Simulation summary

According to PBEsol on HSE06 geometries, a vanadium-for-zirconium substitution in monoclinic ZrO2 (charge 0, spin 1/2, about C1 symmetry, nucleus: Zr with 7 O at 2.07 to 2.28 Å, 3.31 Å from the atom with the most spin) (remark: hardly checked against measurements for such a metal; the isotropic part is numerically unsure by about 3 MHz; the isotropic part lacks core polarization) has a ⁹¹Zr isotropic hyperfine coupling constant of -8.06 MHz.

According to PBEsol on HSE06 geometries, hydrogen at an interstitial site neighboring a lanthanum-for-hafnium substitution in HfZrO4 in No. 7 (polar orthorhombic phase, Hf and Zr in alternate (001) planes, charge +1, spin 1/2, about C1 symmetry, nucleus: Zr with 7 O at 2.01 to 2.35 Å, 2.11 Å from the atom with the most spin) (remark: a lower, rearranged state exists; the isotropic part is numerically unsure by about 3 MHz; the isotropic part lacks core polarization) has a ⁹¹Zr isotropic hyperfine coupling constant of 9.34 MHz.